Calculated properties

We ran PBEsol on the Ti_{Ta} defect in hexagonal HfTa2Nb3N6 (P-6m2) (site fraction 1/8) and found that its energy of substitution is -1.2 eV.

We ran HSE06 on Ge substituting for Si in Mg2SnSiN4 (I-42m) (1 in 5) (remark: doubtful: it includes the strain energy of another functional's geometry) and found that its energy of substitution is 2.4 eV.

When the Pd_{Ge} defect in quartz-type GeO2 (site fraction 1/9) is calculated with WC (remark: doubtful: it includes the strain energy of another functional's geometry), the energy of substitution is 6.3 eV.

When the Bi_{Sn} defect in perovskite CdSnO3 (site fraction 1/8) is calculated with optB88-vdW (remark: doubtful: it includes the strain energy of another functional's geometry), the energy of substitution is 2.6 eV.

When Si substituting for Ge (5-fold site) in CaPdPtGe2 (Cmme) (1 in 12) is calculated with r²SCAN, the energy of substitution is -0.3 eV.

When the Au_{Rh} defect (14-fold site) in rhombohedral Rh3Ga4 (R-3m) (site fraction 1/12) is calculated with WC (remark: doubtful: it includes the strain energy of another functional's geometry), the energy of substitution is 1.1 eV.

When Au substituting for Pt (next to 11 Fe and 1 Mn) in MnFe8Pt3 (P2/m) (1 in 6) is calculated with PBEsol (remark: not the ground state), the energy of substitution is 0.7 eV.

We ran HSE06 on the P_{N} defect in hexagonal Zr3GaN2 (P6_3/mmc) (site fraction 1/12) and found that its energy of substitution is 2.2 eV.

When the Ti_{Nb} defect in monoclinic K2TaNbO6 (Cm) (site fraction 1/4) is calculated with PBEsol, the energy of substitution is 1.4 eV.

We ran PET-OMAD-S (machine-learned potential) on Te substituting for S in Pb4SSe3 (P-1) (1 in 4) and found that its energy of substitution is 0.5 eV.

When the Bi_{Po} defect in cubic Cs2PoI6 (Fm-3m) (site fraction 1/4) is calculated with LDA (remark: doubtful: it includes the strain energy of another functional's geometry), the energy of substitution is -0.1 eV.

We ran r²SCAN on the Ge_{Al} defect in hexagonal PtZn2Al (P6_3/mmc) (site fraction 1/8) and found that its energy of substitution is 1.0 eV.

When the Zn_{Si} defect in tetragonal Hf3Si2 (P4/mbm) (site fraction 1/12) is calculated with SevenNet-0 (machine-learned potential), the energy of substitution is 1.8 eV.

We ran MS1 on the I_{S} defect in orthorhombic InS (Pnnm) (site fraction 1/16) (remark: doubtful: it includes the strain energy of another functional's geometry) and found that its energy of substitution is 1.5 eV.

When the Sn_{V} defect in zircon-type YVO4 (site fraction 1/6) is calculated with r²SCAN (remark: doubtful), the energy of substitution is 7.3 eV.

We ran rVV10 on the W_{V} defect (site 1 of 2) in triclinic VSb2Se4 (P-1) (site fraction 1/4) and found that its energy of substitution is 2.5 eV.

We ran PBEsol on the Sn_{Al} defect (8-fold site) in orthorhombic Pd5Al3 (Pbam) (site fraction 1/12) and found that its energy of substitution is 1.4 eV.

When the Cd_{Al} defect (3-fold site) in π-Mg3FeAl9Si5 (site fraction 1/18) is calculated with PET-OMat-S (machine-learned potential), the energy of substitution is 1.0 eV.

We ran r²SCAN on Ga substituting for Hg in Cd2HgS2Se (Cmc21) (1 in 6) and found that its energy of substitution is -0.3 eV.

When P substituting for Se (site 1 of 4) in CdZn5S2Se4 (P3m1) (1 in 12) is calculated with PBEsol, the energy of substitution is 1.9 eV.

We ran HSE06 on the Bi_{Sn} defect in cubic RhSn2 (Fm-3m) (site fraction 1/16) (remark: doubtful) and found that its energy of substitution is 0.4 eV.

When the Nb_{Zr} defect in hexagonal ZrAgCu (P-6m2) (site fraction 1/12) is calculated with r2SCAN+SOC (remark: doubtful: it includes the strain energy of another functional's geometry), the energy of substitution is 0.6 eV.

When the S_{O} defect (site 1 of 4) in orthorhombic MgSiO3 (Imm2) (site fraction 1/18) is calculated with LDA (remark: doubtful: it includes the strain energy of another functional's geometry), the energy of substitution is 5.9 eV.

We ran r²SCAN on the O_{B} defect in rhombohedral Ba2Pt6BGe (R-3m) (site fraction 1/4) (remark: doubtful) and found that its energy of substitution is -0.1 eV.